Calculated properties

cubic yttrium(III) oxide [Ia-3], Hf atom occupying an Y lattice site adjacent to a Si atom occupying an Y lattice site, lowest-energy structure taken separately for each charge
functional: DFT-r2SCAN
remark: not checked against measurements
Ω_rel at q = 0: -10.3 Å3
lowest (most negative or least positive) strain derivative of the formation energy among defect orientations, (001) biaxial tension, q = 0: 21 meV/%
largest (most positive or least negative) strain derivative of the formation energy among defect orientations, (001) biaxial tension, q = 0: 143 meV/%
strain sensitivity of the defect formation energy under [110] uniaxial tensile stress, signed minimum over orientations (q = 0): -43 meV/%
highest slope of formation energy vs. tensile strain among defect orientations, uniaxial stress along [110], charge 0: 131 meV/%

aluminium arsenide (AlAs), Be atom occupying an Al lattice site adjacent to an O atom occupying an As lattice site, lowest-energy structure taken separately for each charge
functional: DFT-HSE06
remark: not checked against measurements
Ω_rel at q = 0: -30.0 Å3
dE_f/dε for biaxial strain in the (001) plane, tension positive, q = 0: 149 meV/%
strain sensitivity of the defect formation energy under [110] uniaxial tensile stress, signed minimum over orientations (q = 0): 23 meV/%
highest slope of formation energy vs. tensile strain among defect orientations, uniaxial stress along [110], charge 0: 123 meV/%

elemental silicon (Si), substitutional B atom adjacent to a substitutional Se atom, lowest-energy structure taken separately for each charge
functional: DFT-HSE06
relaxation volume for q = +1, EF at the VBM: -11.3 Å3
relaxation volume (charge state +1, electron reservoir at the CBM): -14.1 Å3
rate of change of the formation energy with equibiaxial tensile strain in (001), charge +1, Fermi level at the top of the valence band: 87 meV/%
rate of change of the formation energy with uniaxial-stress tensile strain along [110], q = +1, Fermi energy at the valence band edge, lowest value over orientations: 30 meV/%
max ∂E_form/∂ε for [110] uniaxial stress, tension positive, maximum taken over orientations, charge state q = +1, εF = VBM: 51 meV/%

zirconium orthosilicate (ZrSiO4) [I41/amd], P atom occupying a Si lattice site adjacent to a Si-site vacancy, lowest-energy structure taken separately for each charge
functional: DD-r2SCAN
remark: not checked against measurements
relaxation volume for q = -3, EF at the VBM: 10.5 Å3
relaxation volume (charge state -3, electron reservoir at the CBM): -2.4 Å3
rate of change of the formation energy with equibiaxial tensile strain in (001), charge -3, Fermi level at the top of the valence band: -157 meV/%
rate of change of the formation energy with uniaxial-stress tensile strain along [100], q = -3, Fermi energy at the valence band edge, lowest value over orientations: -76 meV/%
max ∂E_form/∂ε for [100] uniaxial stress, tension positive, maximum taken over orientations, charge state q = -3, εF = VBM: -73 meV/%

gallium(III) nitride (GaN), As atom occupying a N lattice site adjacent to a Be atom occupying a Ga lattice site, lowest-energy structure taken separately for each charge
functional: DD-r2SCAN
remark: not checked against measurements
relaxation volume for q = +1, EF at the VBM: 8.8 Å3
relaxation volume (charge state +1, electron reservoir at the CBM): 14.9 Å3
rate of change of the formation energy with equibiaxial tensile strain in (001), charge +1, Fermi level at the top of the valence band: -121 meV/%
rate of change of the formation energy with uniaxial-stress tensile strain along [100], q = +1, Fermi energy at the valence band edge, lowest value over orientations: -140 meV/%
max ∂E_form/∂ε for [100] uniaxial stress, tension positive, maximum taken over orientations, charge state q = +1, εF = VBM: 83 meV/%

aluminium nitride (AlN), Zn atom occupying an Al lattice site adjacent to a Zr atom occupying an Al lattice site, lowest-energy structure taken separately for each charge
functional: DFT-r2SCAN
remark: not checked against measurements
Ω_rel at q = 0: 11.9 Å3
dE_f/dε for biaxial strain in the (001) plane, tension positive, q = 0: -288 meV/%
strain sensitivity of the defect formation energy under [100] uniaxial tensile stress, signed minimum over orientations (q = 0): -104 meV/%
highest slope of formation energy vs. tensile strain among defect orientations, uniaxial stress along [100], charge 0: -100 meV/%

theta-aluminium oxide [C2/m], Mg atom occupying an Al lattice site adjacent to an O-site vacancy, lowest-energy structure taken separately for each charge
functional: DD-r2SCAN
remark: not checked against measurements
relaxation volume for q = -1, EF at the VBM: 2.5 Å3
relaxation volume (charge state -1, electron reservoir at the CBM): -4.8 Å3
rate of change of the formation energy with equibiaxial tensile strain in (001), charge -1, Fermi level at the top of the valence band: -27 meV/%
dE_f/dε (uniaxial stress ∥ [100], tensile ε > 0, q = -1, EF = E_VBM): -22 meV/%

intermetallic Al6Re [Cmcm], O in an interstitial position adjacent to an Al-site vacancy, Al vacancy, Wyckoff position 8f
functional: DFT-r2SCAN
remark: only metastable, as the same atoms are lower as a pair
Ω_rel (supercell size: 224 sites): 3.5 Å3
minimum interatomic distance between the defect atom and Al: 1.75 Å
d(O–vac): 1.79 Å

C [Fd-3m], Al on C's site next to Si on C's site, in its lowest form at each charge
functional: DFT-r2SCAN
relaxation volume for q = +1, EF at the VBM: 15.6 Å3
relaxation volume (charge state +1, electron reservoir at the CBM): 16.4 Å3
rate of change of the formation energy with equibiaxial tensile strain in (001), charge +1, Fermi level at the top of the valence band: -782 meV/%
rate of change of the formation energy with uniaxial-stress tensile strain along [110], q = +1, Fermi energy at the valence band edge, lowest value over orientations: -532 meV/%
max ∂E_form/∂ε for [110] uniaxial stress, tension positive, maximum taken over orientations, charge state q = +1, εF = VBM: -239 meV/%

4H-carborundum [P63mc], Ga atom occupying a Si lattice site adjacent to a native C interstitial, lowest-energy structure taken separately for each charge
functional: DFT-r2SCAN
remark: not checked against measurements
Ω_rel at q = 0: 15.0 Å3
dE_f/dε for biaxial strain in the (001) plane, tension positive, q = 0: -453 meV/%
strain sensitivity of the defect formation energy under [100] uniaxial tensile stress, signed minimum over orientations (q = 0): -309 meV/%
highest slope of formation energy vs. tensile strain among defect orientations, uniaxial stress along [100], charge 0: -117 meV/%

tetragonal rutile stannic oxide, Tc atom occupying a Sn lattice site, lowest-energy structure taken separately for each charge
functional: DFT-r2SCAN
remark: not checked against measurements
Ω_rel at q = 0: -2.6 Å3

NbAl3 [I4/mmm], Cl trapped at a vacancy of Nb, Cl next to 8 Al
functional: DFT-r2SCAN
remark: rough, from a coarse k-mesh
relaxation volume: 9.3 Å3

intermetallic Al8Mo3 [C2/m], C in an interstitial position adjacent to an Al-site vacancy, V_Al on Wyckoff 4i with nearest neighbor Mo at 2.55 Å, β = 101°
functional: DFT-r2SCAN
Ω_rel (supercell size: 220 sites): 1.7 Å3
minimum interatomic distance between the defect atom and Mo: 1.93 Å
d(C–vac): 1.76 Å

bixbyite indium sesquioxide, Zr atom occupying an In lattice site adjacent to an In-site vacancy, lowest-energy structure taken separately for each charge
functional: DFT-HSE06
remark: not checked against measurements
relaxation volume for q = -2, EF at the VBM: 5.7 Å3
relaxation volume (charge state -2, electron reservoir at the CBM): -6.2 Å3
biaxial strain coefficient of the defect formation energy ((001) plane, tensile positive), lowest value over all orientations, charge state -2, Fermi energy at the valence-band edge: -82 meV/%
upper bound over defect orientations of the formation energy change per unit tensile biaxial strain in the (001) plane, charge -2, Fermi level at VBM: -52 meV/%
rate of change of the formation energy with uniaxial-stress tensile strain along [110], q = -2, Fermi energy at the valence band edge, lowest value over orientations: -50 meV/%
max ∂E_form/∂ε for [110] uniaxial stress, tension positive, maximum taken over orientations, charge state q = -2, εF = VBM: 7 meV/%

monoclinic zirconium oxide, N atom occupying an O lattice site adjacent to a Si atom occupying a Zr lattice site, lowest-energy structure taken separately for each charge
functional: DFT-HSE06
remark: not checked against measurements
relaxation volume for q = -1, EF at the VBM: 2.5 Å3
relaxation volume (charge state -1, electron reservoir at the CBM): 3.1 Å3
rate of change of the formation energy with equibiaxial tensile strain in (001), charge -1, Fermi level at the top of the valence band: 67 meV/%
dE_f/dε (uniaxial stress ∥ [100], tensile ε > 0, q = -1, EF = E_VBM): -14 meV/%

rhombohedral lanthanum aluminum oxide [R-3c], Hf atom occupying an Al lattice site adjacent to an O-site vacancy, lowest-energy structure taken separately for each charge
functional: DFT-HSE06
remark: rough, as the host's stress is far from linear; not checked against measurements
relaxation volume for q = +1, EF at the VBM: 12.5 Å3
relaxation volume (charge state +1, electron reservoir at the CBM): 11.1 Å3
rate of change of the formation energy with equibiaxial tensile strain in (001), charge +1, Fermi level at the top of the valence band: -250 meV/%
rate of change of the formation energy with uniaxial-stress tensile strain along [100], q = +1, Fermi energy at the valence band edge, lowest value over orientations: -78 meV/%
max ∂E_form/∂ε for [100] uniaxial stress, tension positive, maximum taken over orientations, charge state q = +1, εF = VBM: -43 meV/%